solid In<sub>2</sub>O<sub>3</sub> [Ia-3], etch reaction 1/2 In2O3(s) + 3 HCl(g) + THF(g) → InCl3(THF)(g) + 1.5 H2O(g); ωB97M-V//r2SCAN+rVV10 (remark: only r2SCAN+rVV10 has a lab check's verdict; the last uptake includes an O atom's return to its site); overall reaction energy per atom removed: -1.34 eV
(010)-oriented YF<sub>3</sub> surface, reaction Y* + 3 F* + 3 Hhfac(g) → Y vacancy + Y(hfac)3(g) + 3 HF(g) at a top Y atom (originally bonded to 8 F), 1.66 nm² supercell; r2SCAN+rVV10 (remark: this method missed its lab check on which materials etch); overall reaction energy per atom removed: 4.73 eV
fluorinated anatase TiO<sub>2</sub>(101), with 10.3 F per nm², reaction Ti* + 4 F* + 3 Hacac(g) → Ti vacancy + TiF(acac)3(g) + 3 HF(g) at a top Ti atom (originally bonded to 4 O and 2 F), 1.16 nm² supercell; RPBE//r2SCAN+rVV10 (remark: r2SCAN+rVV10 missed its lab check on which materials etch); overall reaction energy per atom removed: 3.18 eV
5-coordinated surface site of GaF<sub>3</sub> (01-12), reaction Ga* + 3 F* + 2 Al(CH3)3(g) → Ga vacancy + GaF(CH3)2(g) + 2 AlF(CH3)2(g) at a top Ga atom (originally bonded to 5 F), 2.01 nm² supercell; r2SCAN+rVV10 (remark: this method missed its lab check on which materials etch); overall reaction energy per atom removed: 2.04 eV
5-coordinated surface site of ScF<sub>3</sub> (100), reaction Sc* + 3 F* + 2 SiCl4(g) → Sc vacancy + ScFCl2(g) + 2 SiFCl3(g) at a top Sc atom (originally bonded to 5 F), 1.62 nm² supercell; HSE06-D3(BJ)//r2SCAN+rVV10 (remark: r2SCAN+rVV10 missed its lab check on which materials etch; the vacancy's form may be peculiar to r2SCAN+rVV10); overall reaction energy per atom removed: 5.09 eV
(110)-oriented MgF<sub>2</sub> surface, reaction Mg* + 2 F* + 2 Sn(acac)2(g) → Mg vacancy + Mg(acac)2(g) + 2 SnF(acac)(g) at a top Mg atom (originally bonded to 5 F), 1.58 nm² supercell; r2SCAN+rVV10 (remark: this method missed its lab check on which materials etch); overall reaction energy per atom removed: 4.16 eV
bulk NiF2 [P42/mnm], etch reaction NiF2(s) + 2 HCl(g) → NiCl2(g) + 2 HF(g); rev-vdW-DF2//r2SCAN+rVV10 (remark: only r2SCAN+rVV10 has a lab check's verdict); overall reaction energy per atom removed: 1.32 eV
solid NiCl<sub>2</sub> [R-3m], etch reaction NiCl2(s) + 2 NMe3(g) → NiCl2(NMe3)2(g); r2SCAN+rVV10; overall reaction energy per atom removed: -0.10 eV
fluorinated wurtzite ZnO(10-10), with 11.9 F per nm², reaction Zn* + 2 F* + 2 CH3CN(g) → Zn vacancy + ZnF2(CH3CN)2(g) at a top Zn atom (originally bonded to 4 F and 1 O), 1.34 nm² cell; ωB97M-V//r2SCAN+rVV10 (remark: not checked against measurements; the surface is metastable, as it has a lower form); overall reaction energy per atom removed: 1.56 eV
α-AlF3(11-20), reaction Al* + 3 F* + pyridine(g) → Al vacancy + AlF3(py)(g) (py = pyridine) at a top Al atom (originally bonded to 5 F), 1.39 nm² cell; r2SCAN+rVV10 (remark: not checked against measurements); overall reaction energy per atom removed: 2.27 eV
fluorinated α-Al2O3(0001), with 15.3 F per nm², reaction Al* + 3 F* + 2 H2(g) → Al vacancy + AlH2F(g) + 2 HF(g) at a top Al atom (originally bonded to 3 O and 3 F), 1.37 nm² cell; HSE06-D3(BJ)//r2SCAN+rVV10 (remark: r2SCAN+rVV10 missed its lab check on which materials etch); overall reaction energy per atom removed: 7.71 eV
amorphous AlOF, reaction Al* + 3 F* + 2 Zn(C2H5)2(g) → Al vacancy + AlF(C2H5)2(g) + 2 ZnF(C2H5)(g) at a top Al atom (originally bonded to 4 F and 2 O), in a rebuilt form of the surface, 1.39 nm² cell; r2SCAN+rVV10 (remark: this method missed its lab check on which materials etch; one site of one small amorphous model); overall reaction energy per atom removed: 6.96 eV